First-principles data

- Mg$_{2}$CdTe$_{3}$ (Cc, monoclinic), vacant cadmium site: hybrid DFT (HSE06) (remark: further charges may be stable) transition level (0/2+) above E$_{v}$ 0.65 eV, transition level (0/2+) below E$_{c}$ 2.06 eV, acceptor level (-/0) above E$_{v}$ 0.83 eV, acceptor level (-/0) below E$_{c}$ 1.88 eV, double acceptor level (2-/-) above E$_{v}$ 1.01 eV, double acceptor level (2-/-) below E$_{c}$ 1.70 eV
- As2S1.875Se1.125 (P21/c), random alloy: r²SCAN+rVV10 average first-neighbour As–S interatomic distance 2.28 Å, average first-neighbour As–Se interatomic distance 2.42 Å